First-principles data

| Crystal | Space group | System | Method | Remark | Result |
|---|---|---|---|---|---|
| Hf₄S₃Se₃Te₂ | P3m1, no. 156 | neutral vacant hafnium site (VHf) (site 3 of 4), 36-atom cell | rev-vdW-DF2 | - | density of states within about 0.4 eV of the Fermi level 0.155 states/eV per atom |
| CrAuSe₄ | P2/m, no. 10 | - | DFT (PBEsol) | - | density of states within about 0.4 eV of the Fermi level 0.249 states/eV per atom; largest spin moment on one atom 2.683 μB |
| Zr2Ti3C5 | Immm | Ta substituting for Ti (site 2 of 2), 1 in 15 | HSE03 | - | density of states within about 0.4 eV of the Fermi level 0.120 states/eV per atom |
| Zr₃NbAl₂C₂ | P3m1, no. 156 | neutral vacant aluminum site (VAl) (next to 6 Al, 3 Nb and 3 Zr), 32-atom cell | mBEEF | - | density of states within about 0.4 eV of the Fermi level 0.453 states/eV per atom |
| Sn2AsTe | R-3m | - | DFT (PBEsol) | - | density of states within about 0.4 eV of the Fermi level 0.456 states/eV per atom |
| rock-salt InP | Fm-3m | Ir substituting for In, 12.5% Ir | HSE06 hybrid DFT | - | density of states within about 0.4 eV of the Fermi level 0.447 states/eV per atom |
| W₃Al₈ | C2/m, no. 12 | - | r2SCAN+SOC | - | density of states within about 0.4 eV of the Fermi level 0.187 states/eV per atom |
| MgScPdNi | F4̄3m, no. 216 | neutral antisite palladium on the nickel sublattice (PdNi), 32-atom cell | AM05 | - | density of states within about 0.4 eV of the Fermi level 0.610 states/eV per atom |
| Hf₄ZnN₂ | P2₁/m, no. 11 | neutral nitrogen self-interstitial (Nᵢ), 28-atom cell | MS-PBEl | - | density of states within about 0.4 eV of the Fermi level 0.288 states/eV per atom |
| Pt₂Ni₂Cu₂Al₉ | P3m1, no. 156 | neutral nickel self-interstitial (Niᵢ), 45-atom cell | DFT (PBEsol) | - | density of states within about 0.4 eV of the Fermi level 0.243 states/eV per atom |
| Ta₄GaC₃ | P6₃/mmc, no. 194 | - | optB86b-vdW | - | density of states within about 0.4 eV of the Fermi level 0.300 states/eV per atom |
| Ca₂Ir₃PdGe₄ | P4̄m2, no. 115 | neutral germanium self-interstitial (Geᵢ), 30-atom cell | optB86b-vdW | - | density of states within about 0.4 eV of the Fermi level 0.479 states/eV per atom |
| HfZrBi | I4mm, no. 107 | neutral antisite zirconium on the bismuth sublattice (ZrBi), 27-atom cell | HSE06 hybrid DFT | - | density of states within about 0.4 eV of the Fermi level 0.627 states/eV per atom |
| YCuZnAl₂ | I4mm, no. 107 | neutral yttrium self-interstitial (Yᵢ), 25-atom cell | r2SCAN meta-GGA | doubtful: the average over energy may be far from the value at the Fermi level itself, and can even change the other way | density of states within about 0.4 eV of the Fermi level 0.348 states/eV per atom |
| Sr₂Zn₃InAl₄ | P4̄m2, no. 115 | neutral vacant aluminum site (VAl) (site 2 of 3), 30-atom cell | HISS | - | density of states within about 0.4 eV of the Fermi level 0.303 states/eV per atom |
| Ti₆In₂N | P4/mmm, no. 123 | tin dopant on an indium site (SnIn), 1 in 8 | DFT (PBEsol) | - | density of states within about 0.4 eV of the Fermi level 1.161 states/eV per atom |
| Ru₆NiAl₇ | R3̄, no. 148 | - | TM | - | density of states within about 0.4 eV of the Fermi level 0.688 states/eV per atom |
| ZrIn₂Al | I4/mmm, no. 139 | neutral aluminum self-interstitial (Alᵢ), 36-atom cell | HSE03 | - | density of states within about 0.4 eV of the Fermi level 0.237 states/eV per atom |
| Fe₂PtNi | I4/mmm, no. 139 | neutral vacant nickel site (VNi), 32-atom cell | DFT (PBEsol) | - | density of states within about 0.4 eV of the Fermi level 0.828 states/eV per atom; spin polarisation near the Fermi level -27.91 %; net spin moment of the cell 50.9 μB; largest spin moment on one atom 2.783 μB |
| YAg₅Al₇ | C2, no. 5 | neutral antisite aluminum on the silver sublattice (AlAg) (next to 4 Ag and 6 Al), 26-atom cell | r2SCAN+rVV10+SOC | - | density of states within about 0.4 eV of the Fermi level 0.254 states/eV per atom |
| Sn₂Si₂CGe₃ | Cmm2, no. 35 | phosphorus dopant on a carbon site (PC) (next to 4 Sn), 25% P | r2SCAN meta-GGA | - | density of states within about 0.4 eV of the Fermi level 0.103 states/eV per atom |
| PtSbS | P2₁3, no. 198 | - | TM | - | density of states within about 0.4 eV of the Fermi level 0.422 states/eV per atom |
| Ba₃Ga₂Si₂ | C2/m, no. 12 | indium dopant on a silicon site (InSi), 1 in 10 | HSE06 hybrid DFT | - | density of states within about 0.4 eV of the Fermi level 0.331 states/eV per atom |
| La₂RuIrP₂O₂ | P4̄m2, no. 115 | neutral vacant oxygen site (VO) (site 2 of 2), 32-atom cell | r2SCAN+rVV10 | - | density of states within about 0.4 eV of the Fermi level 0.253 states/eV per atom |
| Ti₂RuAl₃ | P6₃/mmc, no. 194 | neutral interstitial hydrogen (Hᵢ), 36-atom cell | DFT (PBEsol) | - | density of states within about 0.4 eV of the Fermi level 0.904 states/eV per atom |
| Pd₂Cu₅ | C2/m, no. 12 | - | DFT (PBEsol) | - | density of states within about 0.4 eV of the Fermi level 0.321 states/eV per atom |
| Pd3Te4 | I41/amd | Pt substituting for Pd (4-fold site), 1 in 12 | HSE06 hybrid DFT | - | density of states within about 0.4 eV of the Fermi level 0.433 states/eV per atom |
| NiAg₅Cu₆Sn₄ | Pm, no. 6 | neutral antisite silver on the copper sublattice (AgCu) (next to 2 Ag, 4 Cu, 2 Ni and 4 Sn), 32-atom cell | DFT (PBEsol) | - | density of states within about 0.4 eV of the Fermi level 0.310 states/eV per atom |
| ZrCu₂Zn | Fm3̄m, no. 225 | neutral vacant copper site (VCu), 32-atom cell | DFT-LDA | - | density of states within about 0.4 eV of the Fermi level 0.448 states/eV per atom |
| Ba₄Mg₃ | I4/mmm, no. 139 | - | r2SCAN meta-GGA | - | density of states within about 0.4 eV of the Fermi level 0.970 states/eV per atom |
| Ti₃Pd₄Al | Pmma, no. 51 | neutral vacant aluminum site (VAl), 32-atom cell | r2SCAN+rVV10 | - | density of states within about 0.4 eV of the Fermi level 0.787 states/eV per atom; spin polarisation near the Fermi level 22.58 %; net spin moment of the cell 8.919 μB; largest spin moment on one atom 0.759 μB |
| Ca₂PtAuN | P4/mmm, no. 123 | neutral vacant nitrogen site (VN), 30-atom cell | HSE06 hybrid DFT | - | density of states within about 0.4 eV of the Fermi level 0.334 states/eV per atom |